Simulation summary

Compound; Space group; Case; experiment; Functional; Remark; Result
cubic TaPd₃; No. 221; at the lattice parameters of TaRh₃; -; PET-OMat-S (machine-learned potential); -; lowest optical-branch frequency at the BZ center (negative for an imaginary mode) 113.0 cm⁻¹
monoclinic BiAsSe₄; No. 8; -; -; PET-OMat-S (machine-learned potential); -; lowest optical-branch frequency at the BZ center (negative for an imaginary mode) 31.49 cm⁻¹
rhombohedral Al₂CS; No. 160; +2% [11-20] uniaxial strain; -; PBE; -; lowest optical-branch frequency at the BZ center (negative for an imaginary mode) 146.8 cm⁻¹
hexagonal BSb; No. 187; -; -; LDA; -; lowest optical-branch frequency at the BZ center (negative for an imaginary mode) -176.8 cm⁻¹
trigonal ordered AlAs₀.₅P₀.₅; No. 156; -; -; PBEsol; -; lowest optical-branch frequency at the BZ center (negative for an imaginary mode) 82.48 cm⁻¹
rhombohedral ordered Ge₀.₇₅Si₀.₂₅O₂; No. 148; biaxial ε_∥ = -2.4%, (0001) plane; -; PBEsol; -; "lowest optical-branch frequency at the BZ center (negative for an imaginary mode) 171.4 cm⁻¹; relative permittivity ε_r (electronic contribution, averaged over directions) 4.906; isotropically averaged refractive index n(λ → ∞) 2.215; double refraction (n_e − n_o) 0.077"
hexagonal TiAl; No. 187; biaxial ε_∥ = -1%, (0001) plane; -; LDA; -; lowest optical-branch frequency at the BZ center (negative for an imaginary mode) 188.7 cm⁻¹
orthorhombic MgAl₂O₄; No. 74; biaxial ε_∥ = +2.4%, (010) plane; -; rigid-ion Morse (force field); -; lowest optical-branch frequency at the BZ center (negative for an imaginary mode) 201.4 cm⁻¹
trigonal AgCuAl; No. 156; under 3 GPa; -; EAM (force field); -; lowest optical-branch frequency at the BZ center (negative for an imaginary mode) 80.50 cm⁻¹
rhombohedral CdCl₂; No. 166; -; -; LDA; -; lowest optical-branch frequency at the BZ center (negative for an imaginary mode) 142.4 cm⁻¹
wurtzite AlP; No. 186; biaxial ε_∥ = +2%, (0001) plane; unstrained AlP (F-43m): electronic permittivity 7.54; revPBE+D3(BJ); -; "lowest optical-branch frequency at the BZ center (negative for an imaginary mode) 97.53 cm⁻¹; relative permittivity ε_r (electronic contribution, averaged over directions) 8.071"
cubic MoIrSi; No. 216; -; -; PBE; -; lowest optical-branch frequency at the BZ center (negative for an imaginary mode) 237.6 cm⁻¹
1T-TaSe₂; No. 164; -; -; r2SCAN+rVV10; -; lowest optical-branch frequency at the BZ center (negative for an imaginary mode) 149.6 cm⁻¹
cubic LiPdGa₂; No. 225; -; -; r2SCAN; -; lowest optical-branch frequency at the BZ center (negative for an imaginary mode) 143.3 cm⁻¹
cubic ZnS; -; biaxial ε_∥ = +0.75%, (110) plane; "unstrained ZnS (zincblende, F-43m): electronic permittivity 5.07; unstrained ZnS (β, F-43m): refractive index 2.36 (single crystal, at 600 nm)"; PBEsol; -; "lowest optical-branch frequency at the BZ center (negative for an imaginary mode) 274.1 cm⁻¹; relative permittivity ε_r (electronic contribution, averaged over directions) 6.070; isotropically averaged refractive index n(λ → ∞) 2.464"
tetragonal ordered Mg₀.₅Cd₀.₅Te; No. 115; -2.4% [001] uniaxial strain; -; PBEsol; doubtful: the differences between the cells may be largely numerical noise or rounding; lowest optical-branch frequency at the BZ center (negative for an imaginary mode) 45.46 cm⁻¹
orthorhombic ordered Ta₀.₇₅Nb₀.₂₅Ge; No. 47; -; -; PET-OMat-S (machine-learned potential); -; lowest optical-branch frequency at the BZ center (negative for an imaginary mode) -76.47 cm⁻¹
hcp Ru; -; under biaxial strain of -3.6% in the (11-20) plane, other dimensions fixed; -; EAM (force field); -; lowest optical-branch frequency at the BZ center (negative for an imaginary mode) 70.79 cm⁻¹
chalcopyrite CuGaTe₂; -; biaxial ε_∥ = -1.6%, (001) plane; -; PET-OMAD-S (machine-learned potential); -; lowest optical-branch frequency at the BZ center (negative for an imaginary mode) 51.69 cm⁻¹
AuCuSn2; P-3m1; -; -; PET-OMAD-S (machine-learned potential); -; lowest optical-branch frequency at the BZ center (negative for an imaginary mode) 81.37 cm⁻¹
monoclinic PbZn₃SeSTe₂; No. 8; -; -; PET-OMat-S (machine-learned potential); -; lowest optical-branch frequency at the BZ center (negative for an imaginary mode) 34.73 cm⁻¹
BaNi2GePb; I4mm; -; -; PET-OMat-S (machine-learned potential); -; lowest optical-branch frequency at the BZ center (negative for an imaginary mode) -54.84 cm⁻¹
CoAl₂O₄ spinel; -; under biaxial strain of +3.6% in the (001) plane, other dimensions fixed; -; PET-OMat-S (machine-learned potential); -; lowest optical-branch frequency at the BZ center (negative for an imaginary mode) 171.8 cm⁻¹
FeCo2Ni; P-6m2; -; -; EAM (force field); -; lowest optical-branch frequency at the BZ center (negative for an imaginary mode) 84.64 cm⁻¹
rhombohedral SrSn₂As₂; No. 166; under biaxial strain of +1.6% in the (0001) plane, other dimensions fixed; -; revPBE+D3(BJ); -; lowest optical-branch frequency at the BZ center (negative for an imaginary mode) 66.31 cm⁻¹
trigonal LaBiGa₂O₆; No. 164; -; -; MACE-MPA-0 (machine-learned potential); -; lowest optical-branch frequency at the BZ center (negative for an imaginary mode) 61.73 cm⁻¹
monoclinic TiZrVSi₆; No. 3; -; -; PET-OMat-S (machine-learned potential); -; lowest optical-branch frequency at the BZ center (negative for an imaginary mode) 122.6 cm⁻¹
monoclinic IrNi₇Ge₂Si₆; No. 6; -; -; MACE-MPA-0 (machine-learned potential); -; lowest optical-branch frequency at the BZ center (negative for an imaginary mode) 81.18 cm⁻¹
tetragonal CaYPS; No. 123; -; -; PBEsol; -; lowest optical-branch frequency at the BZ center (negative for an imaginary mode) 119.1 cm⁻¹
hexagonal TaSnS₂; No. 194; -; -; PBEsol; -; lowest optical-branch frequency at the BZ center (negative for an imaginary mode) 15.59 cm⁻¹
AlGaB2N4; Amm2; -1% uniaxial strain along [001]; -; PBEsol; -; "lowest optical-branch frequency at the BZ center (negative for an imaginary mode) 199.0 cm⁻¹; relative permittivity ε_r (electronic contribution, averaged over directions) 5.136; isotropically averaged refractive index n(λ → ∞) 2.266"
tetragonal ordered InP₀.₅As₀.₅; No. 115; uniaxial [001] strain of +4.5%, laterally clamped; -; PET-OMAD-S (machine-learned potential); -; lowest optical-branch frequency at the BZ center (negative for an imaginary mode) 61.97 cm⁻¹